First-principles data

[PBEsol] Fe4CoNi2 (Fmm2): softest optical mode frequency at q = 0 (negative if unstable) = -53.45 cm-1
[SevenNet-0 (machine-learned potential)] Ag₃W (Pm3̄m, #221): softest optical mode frequency at q = 0 (negative if unstable) = 97.04 cm-1
[PET-MAD-S 1.6 (machine-learned potential)] CSi₄Sn₃ (Pmm2, #25): softest optical mode frequency at q = 0 (negative if unstable) = 72.59 cm-1
[AM05] Br₄CuIn (I4̄, #82): softest optical mode frequency at q = 0 (negative if unstable) = 33.45 cm-1
[SevenNet-0 (machine-learned potential)] AsBaNa (P6̄2m, #189): softest optical mode frequency at q = 0 (negative if unstable) = 53.96 cm-1
[PBEsol] MgAuF5 (P-1): softest optical mode frequency at q = 0 (negative if unstable) = 110.8 cm-1, average electronic part of the relative permittivity = 2.616, polarization-averaged long-wavelength refractive index = 1.617
[SevenNet-l3i5 (machine-learned potential)] PdAu4Ag (F-43m): softest optical mode frequency at q = 0 (negative if unstable) = -42.52 cm-1
[MACE-MPA-0 (machine-learned potential)] Cd₆SSe₄Te (P3m1, #156): softest optical mode frequency at q = 0 (negative if unstable) = 20.62 cm-1
[MACE-MPA-0 (machine-learned potential)] CuPd₂Sn (P4/mmm, #123): softest optical mode frequency at q = 0 (negative if unstable) = 67.00 cm-1
[HSE06] Mg₂NSc (R3̄m, #166): softest optical mode frequency at q = 0 (negative if unstable) = 53.36 cm-1
[PBEsol] CrCo2Ge (P4/mmm): softest optical mode frequency at q = 0 (negative if unstable) = 145.6 cm-1
[r2SCAN] AlInO₃ (R3c, #161), -1.5% equibiaxial strain in (0001), other strain components zero: softest optical mode frequency at q = 0 (negative if unstable) = 155.1 cm-1, average electronic part of the relative permittivity = 3.796, polarization-averaged long-wavelength refractive index = 1.948, Δn (ne − no) = -0.053
[SevenNet-0 (machine-learned potential)] Bi₂Se₇Sr₂ (Imma, #74): softest optical mode frequency at q = 0 (negative if unstable) = -115.3 cm-1
[PET-OMat-S (machine-learned potential)] Al₅CuIrMo (P3m1, #156): softest optical mode frequency at q = 0 (negative if unstable) = 79.50 cm-1
[SevenNet-0 (machine-learned potential)] HfCrRuAl (F-43m): softest optical mode frequency at q = 0 (negative if unstable) = 109.6 cm-1
[PBEsol] Bi₃Hg₃SeTe₅ (Cm, #8): softest optical mode frequency at q = 0 (negative if unstable) = 34.59 cm-1